Compound, Space group, System, Theory, Remark, Result
2×2-reconstructed GaN(0001) surface with N adatoms and H coverage, -, "neutral Zn atom on Ga's site, cell cross-section 1.05 nm² parallel to the surface", r2SCAN+rVV10, this method missed its lab check; the polar slab has an unscreened field, segregation energy from the fifth atomic layer to the top atomic layer (a covered site) (negative if favourable) 0.18 eV; segregation energy E_seg in the third atomic layer relative to the fifth (negative if favourable) -0.41 eV
a-InGaZnO (In:Ga:Zn = 3:2:1), -, "O atom (bonded to 2 In and 1 Ga at 1.83 to 2.19 Å), quenched, defect-free, sample ID 1", DFT (r2SCAN), such values missed their lab check; a learned potential made the glass, C_Q(¹⁷O) 3.50 MHz; quadrupolar asymmetry 0.80
alpha-quartz SiO₂, P3₂21, "Hᵢ–Mg_Si pair, charge 0, spin 1/2, about C1 symmetry, nucleus: O with 2 Si at 1.61 Å, 2.62 Å from the atom with the most spin", r2SCAN on HSE06 geometries, in a test radical the isotropic part was over 25% off the all-electron value, ¹⁷O Fermi contact term -7.71 MHz; electron–nuclear dipolar coupling constant T for ¹⁷O (A∥ = A_iso + 2T) -3.29 MHz
the gas-phase ion-pair formation e⁻ + CF2CFCF2 → CF2=C=CF2⁺ + F⁻ + e⁻, -, parent molecule: pentafluoroallyl radical, CCSD(T)//ωB97X-D3(BJ), not checked against measurements, thermochemical threshold at 0 K 9.50 eV
single N-for-O substitution in a low-density model of amorphous InGaZnO₄ at 5.24 g/cm³, -, "O site, original bond lengths 1.91 Å (Ga), 1.95 Å (Zn), 2.17 Å (In)", DD-PBE0, "a learned potential made the glass; not checked against measurements, and a related check on crystals missed; a single hole may be bound too weakly; one site in one model", trap depth E_c − E_t (+1/0) 2.38 eV; trap depth E_c − E_t (0/−1) 1.59 eV; trap level E_t − E_v (+1/0) 1.54 eV; trap level E_t − E_v (0/−1) 2.33 eV
amorphous Ga-Zn oxide (Ga:Zn = 1:5), -, "Ga atom (bonded to 4 O; 3.65 Å from the defect) at an O vacancy holding one H (charge +1; as H on metal; the missing O was bonded to 1 Ga and 3 Zn; nearest metals Zn at 1.5 Å, Zn at 2.1 Å, Zn at 2.1 Å, Ga at 2.4 Å and Zn at 3.4 Å)", DFT (r2SCAN), "not checked against measurements; a learned potential made the glass; without the cell's charged background, about 0.2 eV higher per unit of positive charge; with the core hole its sign may differ", "initial-state ΔBE(Ga 1s) vs. the Ga mean in the defect-free film -0.45 eV; initial-state contribution to the Ga 1s binding energy shift, referenced to the same atom with no defect present 0.08 eV"
B in place of one Si atom in the top plane of the Si-terminated hexagonal MoSi2(10-11) surface, -, optimized geometry has B off its nominal site, RPBE on rescaled rev-vdW-DF2 geometries, "the same calculation in rev-vdW-DF2 missed its lab check on pure metals; metastable, as a structure with a displaced host atom lies lower", "substitutional impurity formation energy (μ_B set by gaseous BH₃ minus 3/2 H₂, μ_Si by bulk solid Si) 0.25 eV; energy of the impurity at this site relative to the same kind of site 4.5 Å deep (negative means more stable here) -0.37 eV"
gaseous SnCl3, -, name: tin trichloride, ωB97X-D3(BJ), -, Sn partial atomic charge (Hirshfeld) 0.51 e; Hirshfeld net atomic charge on each chlorine -0.17 e; Hirshfeld ρ_s(Sn) 0.58; Hirshfeld ρ_s per Cl atom 0.14
ScRuSi, Pnma, "r2SCAN structure, axes b < a < c", r2SCAN with spin–orbit coupling + Boltzmann transport with a constant mean free path, the same calculation in r2SCAN missed its lab check; so anisotropic that a polycrystal's value can lie far from the mean, "low-field Hall coefficient R_0 for H ∥ a at T = 295 K 3.37 ×10⁻¹⁰ m³/C; ordinary Hall coefficient for B ∥ b and ω_cτ ≪ 1 at 295 K (R_H < 0 for electrons) 4.21 ×10⁻¹⁰ m³/C; low-field ordinary R_H (295 K, H ∥ c) 4.65 ×10⁻¹⁰ m³/C; 295 K ordinary Hall coeff. (low field, avg. over directions, − for electrons, + for holes) 4.08 ×10⁻¹⁰ m³/C"
gas-phase reaction Se(NMe2)2 → SeH(NMe2) + MeN=CH2, -, -, PBE0-D3(BJ), not checked against measurements, one-step enthalpy of the transition state relative to the reactants at 298 K 185.0 kJ mol⁻¹; single-step entropy of the transition state relative to the reactants at 298 K and 1 bar 14 J/(mol K)
wurtzite ZnO with Cd on 16.7% of the cation sites, -, "stress-free, one quasi-random Zn40Cd8O48 cell", r2SCAN+rVV10, -, density 6.008 g/cm^3; effective polar phonon frequency (⊥ c) 392 cm-1; effective polar phonon frequency for E ∥ c 367 cm-1
a regular O atom near the interface of amorphous HfO2 on amorphous In2O3, -, "0.7 Å into the amorphous HfO2 from interface 2, total charge +1, reaction: O-H → H on another O, sought towards the channel's middle", HSE06 + transition-state theory with a kT/h prefactor, one path at one site in one model; not checked against measurements, "log₁₀ of the forward reaction rate (s⁻¹) including zero-point energy at 125 °C 3.9; log₁₀ of the forward reaction rate (s⁻¹) including zero-point energy at 400 °C 7.8; log10 k_r (s⁻¹, ZPE-corrected, T = 125 °C) 1.1; log10 k_r (s⁻¹, ZPE-corrected, T = 400 °C) 6.1"
reaction Pt(MeCp)(CH3)2* → Pt(MeCp)(CH3)* + CH3* on Si-terminated PtSi(011) (axes b < a < c), -, -, r2SCAN+rVV10//rev-vdW-DF2, "the same calculation in rev-vdW-DF2 missed its lab check; the barrier may be far too high, as the path may not begin at the reactant's lowest pose", E_a from the adsorbed reactant 0.79 eV
"loss of one H atom from adsorbed CH₃CH(CH₃)NCHCNC(CH₃)CH₃ to the Ni(111) surface, leaving CH₃CH(CH₃)NCHCNC(CH₂)CH₃* and H*", -, -, r2SCAN+rVV10//rev-vdW-DF2, not checked against measurements; its magnetic state may differ from rev-vdW-DF2's, energy of reaction with all species adsorbed separately 0.00 eV
Ge(110) surface with all other surface sites capped by H, -, "reaction NH3(g) → NH2* + H* (dissociative adsorption) at two bonded surface atoms (bare Ge and bare Ge), cell cross-section 1.36 nm² parallel to the surface", transition-state theory on r2SCAN+rVV10, this method missed its lab check on barriers, "base-10 logarithm of the per-site rate (s⁻¹, per free site) of barrier crossing from the gas at 1 Torr and 300 °C -0.1; base-10 logarithm of the per-site rate (s⁻¹, per free site) of barrier crossing from the gas at 1 Torr and 400 °C 0.2; base-10 logarithm of the per-site rate (s⁻¹, per free site) of barrier crossing from the gas at 1 Torr and 500 °C 0.5; log10 of the rate constant in s⁻¹ from the adsorbed state at 300 °C 1.0; log10 of the rate constant in s⁻¹ from the adsorbed state at 400 °C 2.7; log10 of the rate constant in s⁻¹ from the adsorbed state at 500 °C 4.0"
gaseous GaH(NH3), -, name: amminehydridogallium, ωB97M-V//ωB97X-D3(BJ), -, Ga 4p character of the vertically ionized orbital 38 %; Ga 4s character of the vertically ionized orbital 29 %; H 1s character of the vertically ionized orbital 28 %; weight of the vertical-ionisation hole orbital outside the span of the occupied free-atom shells 4 %; RMS radius of the orbital vacated by vertical ionization 1.8 Å
K₆ZnBi₅, Pmmn, r2SCAN-optimized geometry with lattice parameters a < c < b, HSE06 + Boltzmann transport with a constant mean free path, "the same calculation in r2SCAN missed its lab check; without dispersion, so weakly bound layers or chains may lie too far apart; its Fermi surface is small, so slight doping could change this greatly; the mean Hall coefficient's sign depends on the scattering that is assumed; so anisotropic that a polycrystal's value can lie far from the mean; numerically unsure, as it hardly conducts in one direction", apparent carrier density 1/(e·abs(⟨R_H⟩)) at 295 K 0.139 ×10²² cm⁻³
rutile SnO2, P42/mnm, "Fe on Sn's site, charge +1, spin 3/2, about D2h symmetry, nucleus: O with 1 Fe at 1.90 Å and 2 Sn at 2.12 to 2.15 Å, 1.9 Å from the atom with the most spin, mean of 4 alike", r2SCAN on HSE06 geometries, the ground state is unsure; in a test radical the isotropic part was over 25% off the all-electron value, ¹⁷O Fermi contact term -5.61 MHz; electron–nuclear dipolar coupling constant T for ¹⁷O (A∥ = A_iso + 2T) 4.96 MHz
a regular Si-O bond near the interface of HfO2/SiO2 on Si(001), -, "1.7 Å into the amorphous SiO2 from interface 1, the upper (001) face of Si against SiO2, total charge 0, reaction: among the atoms of Si-O + H2O, a step that breaks Hf-O and O-H and forms O-H and Si-O", RPBE, one path at one site in one model; a more direct path may be much lower; not checked against measurements, saddle-point energy relative to the neutral site and H₂O at infinite separation 1.81 eV
"native oxide of Co metal (wurtzite CoO(0001) model, 5.7 bridging OH groups per nm²)", -, "reaction OH* + AcOH → OAc* + H2O (AcOH = acetic acid), 1.40 nm² slab cell, gas phase at 10 Pa", transition-state theory on optB88-vdW//r2SCAN+rVV10, r2SCAN+rVV10 missed its lab check on sticking probabilities; an upper limit; no saddle was found; this method nearly closes the oxide's gap; with estimated vibrations, lg of the reactive collision probability at the surface at 250 °C 0.0
(2×2)-O_hcp/Ru(0001) at θ_O = 0.25, -, "C atom (bonded to H, 2 C and Ru; one of 4 alike) of intact adsorbed tricarbonyl(1,3-cyclohexadiene)ruthenium, 0.99 nm⁻² coverage", RPBE ΔSCF on r2SCAN+rVV10 geometries, not checked against measurements, "core-level C 1s binding-energy shift (relative to C bonded to H, 2 C and Ru in gaseous Ru(chd)(CO)3, 1.43, 1.51 and 2.22 Å from its heavy neighbours, after adding the adsorbate-free surface's work function) -1.06 eV"
reaction AlCl₂(NiPr₂)(g) + e⁻ → AlCl(NiPr₂)⁺(g) + Cl⁻(g) + e⁻, -, -, PBE0-D3(BJ)//ωB97X-D3(BJ), not checked against measurements, thermochemical threshold at 0 K 7.67 eV
tetragonal (P42/nmc) ZrO2 with Al on 6.25% of the cation sites and compensating vacancies on 1.56% of the O sites, -, "clamped to the polar phase's (001) plane at -3% biaxial strain, in its own lowest orientation, one quasi-random Zr30Al2O63 cell", r2SCAN+rVV10, -, CN_eff(Al) 4.0; mean bond length around Al 1.803 Å; CN_eff(Zr) 6.4; mean bond length around Zr 2.127 Å; CN_eff(O) 3.1; mean bond length around O 2.099 Å
a-InGaZnO (In:Ga:Zn = 5:1:3), -, "In atom (bonded to 6 O at 2.09 to 2.47 Å), quenched, defect-free, sample ID 2", HSE06 on r2SCAN geometries, "such values missed their lab check, which had only other elements; a learned potential made the glass", ¹¹⁵In quadrupolar coupling constant C_Q -187 MHz